With PBE, we obtain for the Bi_Se defect in WSSe (P6̄m2, hexagonal) (1 in 8) (remark: doubtful: the moment doesn't fit the electron count, so bands are partly filled on this k-mesh) a net magnetic moment of the simulation cell (spin only) of 0.549 Bohr magnetons and a maximum atom-resolved spin moment of 0.106 Bohr magnetons.

Calculations on the Sn_V defect in alpha-vanadia (12.5% Sn) with optB86b-vdW yield a net magnetic moment of the simulation cell (spin only) of 1 Bohr magnetons and a maximum atom-resolved spin moment of 0.697 Bohr magnetons.

Calculations on Si substituting for Al (site 1 of 2) in rhombohedral Al4C3 (R-3m) (1 in 16) with rSCAN (remark: doubtful) yield a net magnetic moment of the simulation cell (spin only) of 0.044 Bohr magnetons and a maximum atom-resolved spin moment of 0.001 Bohr magnetons.

With r2SCAN+rVV10, we obtain for V substituting for W in WSeTe (P63mc) (under -1.5% of biaxial strain in the (0001) plane, 1 in 8) (remark: doubtful: the moment doesn't fit the electron count, so bands are partly filled on this k-mesh) a net magnetic moment of the simulation cell (spin only) of 0.643 Bohr magnetons and a maximum atom-resolved spin moment of 0.441 Bohr magnetons.